Simulation summary

Ni4ZnO5 (C2/m)
functional: G0W0 from r2SCAN
minimum spin-conserving direct band gap (r2SCAN+G0W0): 3.44 eV
exchange splitting of the conduction band minimum from G0W0 on top of r2SCAN: 0.00 eV
G₀W₀(r²SCAN) bandgap: 3.35 eV
valence band edge spin splitting (G0W0 on r2SCAN): 0.00 eV

ScNi2SbO6 (R3)
functional: G0W0 from r2SCAN
minimum spin-conserving direct band gap (r2SCAN+G0W0): 3.94 eV
exchange splitting of the conduction band minimum from G0W0 on top of r2SCAN: 0.00 eV
G₀W₀(r²SCAN) bandgap: 3.92 eV
valence band edge spin splitting (G0W0 on r2SCAN): 0.00 eV

WMnCa2O6 (R3)
functional: G0W0 from r2SCAN
minimum spin-conserving direct band gap (r2SCAN+G0W0): 3.08 eV
exchange splitting of the conduction band minimum from G0W0 on top of r2SCAN: 0.00 eV
G₀W₀(r²SCAN) bandgap: 3.01 eV
valence band edge spin splitting (G0W0 on r2SCAN): 0.00 eV